DFT results

Sn substituting for Al at the (101)[010] symmetric tilt grain boundary in θ-CuAl2 (substituting for Al 3.5 Å from the boundary plane, one solute atom per 0.92 nm²) was studied in r2SCAN (remark: not checked against measurements; a lower structure of the clean boundary exists), where its E_seg relative to a substitutional site in bulk CuAl2 (negative if bound) equals -0.07 eV. Ge2LaRh in Cmcm (after r2SCAN structural relaxation, unit cell with c < a < b) was studied in PBEsol, where its ballistic conductance per unit area across the (111) plane equals 0.598 ×10¹⁵ S/m². The Mg_Si–H_i pair in 4H-CSi (4H polytype, charge -1, on the Si site with 4 C at 1.88 to 1.89 Å, atom: C with 1 H at 1.09 Å, 3 Si at 1.87 to 1.88 Å and 1 Mg at 2.55 Å, 1.1 Å from the defect) was studied in r2SCAN, where its net Bader charge on C in the ground state equals -2.04 e and its Bader charge difference Δq of C (defective minus pristine crystal) equals 0.69 e. Zn_Zr in t-O2Zr was studied in DD-RSH-CAM, where its donor level (+/0) above Ev equals 1.68 eV, its donor level (+/0) below Ec equals 4.98 eV, its transition level (0/2-) above Ev equals 2.31 eV and its transition level (0/2-) below Ec equals 4.36 eV. The reaction Ru(tmm)(CO)3 → Ru(tmm)(CO)2* + CO* (Ru(tmm)(CO)3 = tricarbonyl(trimethylenemethane)ruthenium) at a full inhibitor layer of bis(dimethylamino)dimethylsilane (bound by SiMe2(NMe2)2 → SiC6H17N2* + ½ H2; 1.9 per nm²) on clean Ru(0001) surface (1.57 nm² surface unit cell) was studied in optB88-vdW//r2SCAN+rVV10 (remark: not checked against measurements; the inhibitors move aside, over an unknown barrier), where its ΔE, separated reactants → adsorbed products equals -1.81 eV. the reaction Al(CH3)2I* → Al(CH3)2* + I* on Mo(111) was studied in harmonic transition-state theory on optB88-vdW//rev-vdW-DF2 (remark: the same calculation in rev-vdW-DF2 missed its lab check on barriers), where its log10 of the forward rate constant in s⁻¹ at 200 °C equals 11.5, its log10 of the forward rate constant in s⁻¹ at 300 °C equals 11.6, its log10 of the forward rate constant in s⁻¹ at 400 °C equals 11.7, its log10(k_rev/s⁻¹) at 300 °C, per site at unit coverages equals 7.4 and its log10 of the reactive sticking coefficient at 300 °C equals 0.0. CH3CHCH2* dissociation to CH2CHCH2* + H* on CH3C/Rh(111) with 4.0 CH3C species/nm² (1.01 nm² surface supercell) was studied in harmonic transition-state theory on optB88-vdW//rev-vdW-DF2 (remark: the same calculation in rev-vdW-DF2 missed its lab check on clean surfaces' barriers), where its log10 of the forward rate constant in s⁻¹ at 200 °C equals 8.8, its log10 of the forward rate constant in s⁻¹ at 300 °C equals 9.5, its log10 of the forward rate constant in s⁻¹ at 400 °C equals 10.0 and its log10(k_rev/s⁻¹) at 300 °C, per site at unit coverages equals 5.1. Within RPBE, Mn on Si's site in CoSi2 in Fm-3m (remark: not checked against measurements; it's magnetic in only some functionals) is found to have a relative formation energy of Mn (most stable site = 0) under extreme Co-rich conditions, at which a native defect forms at no energy cost of 1.01 eV, a relative formation energy of Mn (most stable site = 0) under extreme Si-rich conditions, at which a native defect forms at no energy cost of 1.46 eV and an E_f − E_f,min for Mn sites at mid-range chemical potentials of 1.24 eV. An O atom (bonded to 3 In and 1 Ga; to 2 In and 1 Ga without the defect; 3.84 Å from the defect) at an O vacancy (charge 0; the missing O was bonded to 1 In and 2 Ga; nearest metals Ga at 1.7 Å, Ga at 1.7 Å, In at 2.5 Å, In at 2.9 Å and Ga at 3.2 Å) in amorphous In-Ga oxide (In:Ga = 1:1) was studied in LAK on r2SCAN geometries (remark: such values missed their lab check; a learned potential made the glass), where its electric quadrupole coupling constant C_Q of the O-17 nucleus equals -2.17 MHz. Within rev-vdW-DF2, the reaction CH3C(CH2)N* → CH3C(CH)N* + H* on Co(0001) is found to have a r(C···H) of the scissile bond in the transition structure of 1.67 Å, an imaginary frequency of the transition state (magnitude, rigid slab) of 818 cm^-1, a q_Bader(ads) at the TS of -0.98 e and a ΔZPE‡ (forward) of -0.14 eV. Within rev-vdW-DF2//r2SCAN+rVV10, MoF6 adsorbed on a full inhibitor layer of pyridine (bound by pyridine → C5H4N* + ½ H2; 4.5 per nm²) on bare TiN(100) (1.78 nm² cell) (remark: not checked against measurements; its electronic state is in doubt; the adsorbed precursor is ionized, so this holds only at about one per cell) is found to have a molecular adsorption energy (negative if bound) of -1.89 eV. Within ωB97M(2)//PBE0-D3(BJ), gaseous WO2Cl2 (10 Pa in N2 carrier gas at 100 Pa) (remark: not checked against measurements) is found to have a log10 of the equilibrium monomer fraction at 100 °C, per formula unit of 0.0, a log10 of the equilibrium monomer fraction at 200 °C, per formula unit of 0.0, a log10 of the equilibrium monomer fraction at 300 °C, per formula unit of 0.0 and a log10 of the equilibrium monomer fraction at 400 °C, per formula unit of 0.0. CaTiO3 (perovskite, 8 f.u.) with Sc-for-Ti substitution (×2) and O vacancy (×1) (minimum-energy configuration among those examined, symmetry P1, at zero applied stress) was studied in HSE06 on r2SCAN+rVV10 geometries (remark: not checked against measurements), where its calculated band gap equals 4.6 eV. a free-standing rutile (P42/mnm) TiO2(110) slab with 4 cation layers (2×1 cell, with 1 × (O replaced by 2 F) on each face per 38 Å² cell) was studied in r2SCAN on r2SCAN+rVV10 geometries (remark: not checked against measurements; these methods wrongly put other TiO2 phases below rutile), where its energy relative to the bulk rutile (P42/mnm) phase and free HF and H2O at 0 K equals -9.8 meV per cation. Within HISS, interstitial H in amorphous Ga-Zn oxide (Ga:Zn = 5:1) (remark: a learned potential made the glass; not checked against measurements; leaves out levels buried in the valence band; some of its traps are shallow in r2SCAN, and may ionise in a larger cell) is found to have a standard deviation over sites of the filled Kohn-Sham defect level (charge -1, as a hydroxyl beside two trapped electrons) of 0.56 eV. An O atom (bonded to 1 In, 1 Ga and 2 Zn; 3.17 Å from the defect) at interstitial H (charge -1; as H on metal; nearest metals Zn at 1.8 Å, In at 1.8 Å, Ga at 2.6 Å, Zn at 2.9 Å and Zn at 3.0 Å) in amorphous indium gallium zinc oxide with an atomic ratio of In:Ga:Zn = 1:3:2 was studied in LAK on r2SCAN geometries (remark: such values missed their lab check; a learned potential made the glass; usually not the lowest form at this charge), where its electric quadrupole coupling constant C_Q of the O-17 nucleus equals -4.03 MHz. Within DLPNO-CCSD(T)/CBS//B3LYP-D4 plus ωB97M-V/SMD solvation, the aqueous cleavage of the Si-Si bond of SiH2-SiH2 in the ring SiH2(SiH2)3 (a cluster model of amorphous silicon) by F⁻ (plus 3 explicit H2O, etchant conc. 1 M, proceeding associatively) (remark: this method missed its lab check; the change with temperature is unreliable) is found to have a log10 of the Eyring rate constant per bond (s⁻¹) at 80 °C and 1 M etchant of 2.4. Within r2SCAN-D4//ωB97X-D3(BJ), the gas-phase dissociative ionization e⁻ + GaH2Cl → GaHCl + H⁺ + 2 e⁻ (remark: not checked against measurements) is found to have a minimum energy thermochemically required for the reaction at 0 K of 16.80 eV. a free pair of neutral germanium and niobium atoms (lowest state found, E(AB) − E(A) − E(B)) was studied in scalar-relativistic LDA (remark: not checked against measurements), where its pair potential V(r) at r = 1.3 Å equals 37.74 eV, its pair potential V(r) at r = 1.4 Å equals 23.26 eV, its pair potential V(r) at r = 1.5 Å equals 13.83 eV, its pair potential V(r) at r = 1.6 Å equals 7.485 eV, its pair potential V(r) at r = 1.8 Å equals 0.273 eV and its pair potential V(r) at r = 2 Å equals -2.636 eV. An In atom (bonded to 5 O; to 6 O without the defect; 2.12 Å from the defect) at an O vacancy (charge +2; the missing O was bonded to 2 In and 1 Ga; nearest metals In at 2.1 Å, In at 2.5 Å, Ga at 2.6 Å, Ga at 3.2 Å and Zn at 3.6 Å) in underdense amorphous InGaZnO4 of density 5.53 g/cm³ was studied in r2SCAN (remark: not checked against measurements; a learned potential made the glass; includes a lasting rearrangement of the glass; without the cell's charged background, about 0.2 eV higher per unit of positive charge; with the core hole its sign may differ), where its initial-state In 1s core-level binding energy shift relative to the In average in the defect-free film equals 0.41 eV and its initial-state In 1s core-level shift (CLS) from the same atom's binding energy in the pristine structure equals 0.60 eV. Within PBEsol, Nb solute substituting for Ir at the 60° dislocation with Burgers vector 1/2⟨110⟩ in Ir in Fm-3m (b = 1/2⟨110⟩, line direction ⟨110⟩, slip plane (111), defect spacing of 8.1 Å along the line) is found to have a distance between Nb and its closest neighboring atom in the bulk of 2.68 Å and a Lowdin charge of Nb, bulk of 0.11 e. Within DLPNO-CCSD(T)/CBS//B3LYP-D4 plus ωB97M-V/SMD solvation with no outer waters, the reaction [Au(H2O)4]³⁺ + C2H3N3 ⇌ [Au(C2H3N3)(H2O)3]³⁺ + H2O in aqueous solution (ligand, in any protonation state: 1,2,4-triazole) (remark: the same calculation in ωB97M-V/SMD missed its lab check; the method's mean absolute error on like measurements is 9.5 log units) is found to have a common logarithm of the equilibrium binding constant at 25 °C of 17.1. An isolated 4.97 nm thick (111) slab of NiSi2 in Fm-3m (atomic layers: 48, termination: Si on Ni (both surfaces), as-cut outer layer spacing: 0.78 Å) was studied in PBEsol on rescaled r2SCAN geometries, where its g(EF), electronic density of states per atom at the Fermi level equals 0.296 states/(eV atom). An inhibitor layer of hexafluoroacetylacetone (enol) (bound by Hhfac + OH* → C5HO2F6* + H2O) on OH-terminated amorphous SiO2 (4.1 OH nm⁻²) (1.45 nm² surface unit cell) was studied in optB88-vdW//r2SCAN+rVV10 (remark: r2SCAN+rVV10 missed its lab check on layers' densities and losses; one patch of a glass that a learned potential made; the slab has a lower form; this layer may not form), where its stepwise reaction energy per added molecule for a coverage increase from 0 to 0.7 molecules/nm² equals -0.19 eV, its stepwise reaction energy per added molecule for a coverage increase from 0.7 to 1.4 molecules/nm² equals 0.17 eV and its stepwise reaction energy per added molecule for a coverage increase from 1.4 to 2.1 molecules/nm² equals 0.04 eV. Within transition-state theory on r2SCAN+rVV10, the reaction Al-O + NH3 → Al-NH2 + H-O of one molecule with one Al-O bond in Zr2Al2O7 in non-crystalline form (for one 1.83 Å Al–O bond chosen for a low-energy transition state, attacked Al bonded to 5 O, leaving O bonded to 2 Al and 1 Zr at 111° and 127° to that bond) (remark: not checked against measurements; a learned potential made the glass; other bonds change too; the attacked bond doesn't fully break; no tunnelling or back reaction) is found to have a log₁₀ A (pre-exponential factor A in s⁻¹, with zero-point correction, 25 °C) of 15.3, a log₁₀ A (pre-exponential factor A in s⁻¹, with zero-point correction, 400 °C) of 14.1 and a log₁₀ A (pre-exponential factor A in s⁻¹, with zero-point correction, 900 °C) of 13.7. In on Al's site in YAl3N4 in Cm (an ordered alloy, on the 2a site with 4 N neighbours at a mean 1.96 Å) was studied in r2SCAN with HSE06 band edges (remark: a lower state may be missing; such peaks were too low in GaN), where its emission maximum assuming radiative hole capture by a center of charge -2 equals 2.68 eV. An O atom (neighbours Ga at 1.87 Å (which has 4 O), Ga at 1.91 Å (4 O), Ga at 1.94 Å (4 O); 2.06 Å from the defect) at an O vacancy (charge +2; the missing O was bonded to 3 Ga; nearest metals Ga at 1.9 Å, Ga at 2.0 Å, Ga at 2.1 Å, Ga at 2.7 Å and Ga at 2.9 Å) in am-Ga2O3 was studied in r2SCAN with half a core hole (remark: such values missed their lab check; a learned potential made the glass), where its change in oxygen K-edge X-ray absorption onset energy from that of the same atom without the defect equals -0.33 eV and its shift in the center of gravity of the O K-edge absorption relative to the same atom without the defect equals -0.35 eV. SiH3SiH2 adsorbed on Si-terminated tetragonal MoSi2(112) precovered with 4.0 N(CH3)2 per nm² (1.24 nm² cell) was studied in rev-vdW-DF2, where its Bader charge on the adsorbate (net) equals -0.09 e, its adsorption-induced work function change equals 0.26 eV and its highest harmonic vibrational frequency of the adsorbate equals 2153 cm^-1. Within HSE06, monoclinic (P21/c) HfO2 with Lu on 6.25% of the cation sites and compensating vacancies on 1.56% of the O sites (stress-free, one quasi-random Hf30Lu2O63 cell) (remark: not checked against measurements) is found to have an average high-frequency dielectric constant ε∞ of 4.21. Within harmonic transition-state theory on optB88-vdW//rev-vdW-DF2, the reaction cyclo[CH2CH2CH2CHCH]* → cyclo[CH2CH2CHCHCH]* + H* on Al-terminated Al3Ta(110) (remark: the same calculation in rev-vdW-DF2 missed its lab check on barriers) is found to have a log10 of the forward rate constant in s⁻¹ at 200 °C of 2.2, a log10 of the forward rate constant in s⁻¹ at 300 °C of 4.1, a log10 of the forward rate constant in s⁻¹ at 400 °C of 5.5 and a log10 of the reactive sticking coefficient at 300 °C of -7.6. gaseous Rh(CO)3(NO)⁺ (doublet, cation of: tricarbonyl(nitrosyl)rhodium) was studied in ωB97X-D3(BJ), where its net Hirshfeld charge on the Rh atom equals 0.30 e, its algebraically smallest Hirshfeld charge of an individual carbon monoxide ligand equals 0.15 e, its most positive Hirshfeld charge on a single CO ligand equals 0.17 e, its Hirshfeld charge on the nitrosyl ligand equals 0.21 e, its integrated spin density on the Rh atom (Hirshfeld partitioning) equals 0.10 and its lowest CO ligand spin population (Hirshfeld) equals 0.01. Within r2SCAN, B3V2 in Cmcm (after r2SCAN structural relaxation, unit cell with c < a < b) is found to have a ballistic conductance per unit area across the (001) plane of 0.860 ×10¹⁵ S/m², a ballistic conductance per unit area across the (100) plane of 0.750 ×10¹⁵ S/m², a ballistic conductance per unit area across the (010) plane of 0.612 ×10¹⁵ S/m², a ballistic conductance per unit area across the (110) plane of 0.747 ×10¹⁵ S/m², a ballistic conductance per unit area across the (101) plane of 0.768 ×10¹⁵ S/m² and a ballistic conductance per unit area across the (011) plane of 0.855 ×10¹⁵ S/m².